Simulation summary

Task: estimate the HSE06 on r²SCAN geometries result for a Zn atom (bonded to 4 O at 1.88 to 2.10 Å) in amorphous oxide of Ga and Zn in the atomic ratio 1:1 (defect-free, quenched sample 8) (remark: such values missed their lab check; a learned potential made the glass).
Answer: nuclear quadrupole coupling constant C_Q of ⁶⁷Zn -28.4 MHz